{"formula": "sodium niobium oxide (NaNbO3)", "sg": "R3m", "case": "+2.4% equibiaxial strain in (0001)", "xc": "GW (G0W0 from PBEsol)", "calculated VBM–CBM gap [eV]": 3.94, "experiment": "unstrained NaNbO3 (Pbcm): band gap 3.28 eV (approximate)"}
{"formula": "rhodium ditelluride (RhTe2)", "sg": "Pnnm", "xc": "PBEsol", "mass density [g/cm³]": 8.457, "average distance from each atom to its closest neighbor [Å]": 2.640, "lattice parameter a [Å]": 5.396, "unit-cell edge length b [Å]": 6.402, "unit-cell parameter c [Å]": 4.071, "mean Rh-site bond distance (CN = 6) [Å]": 2.655, "experiment": "RhTe2 (pyrite, Pa-3): density 8.89 g/cm³ (polycrystal, X-ray density from lattice parameter)"}
{"formula": "SnSi4C5", "sg": "R3m", "xc": "PBEsol", "harmonic average of the effective mass of holes over crystal directions [m_0]": 0.607}
{"formula": "CrSc2SiN4", "sg": "P-6m2", "xc": "PBE", "atomic volume [Å³ per atom]": 11.4}
{"formula": "NaCl-type strontium telluride", "case": "+1.5% equibiaxial strain in (001)", "xc": "SevenNet-0 (machine-learned potential)", "atomic volume [Å³ per atom]": 39.0}
{"formula": "Hf3ZrO8", "sg": "P-4m2", "xc": "GW (G0W0 from PBE)", "calculated VBM–CBM gap [eV]": 6.06}
{"formula": "Mg4SSe2Te", "sg": "Amm2", "xc": "PET-OMAD-S (machine-learned potential)", "atomic volume [Å³ per atom]": 26.8}
{"formula": "TaSiC2", "sg": "P3m1", "xc": "AM05", "average DOS within approximately ±0.2 eV of the Fermi level [states/eV per atom]": 0.216}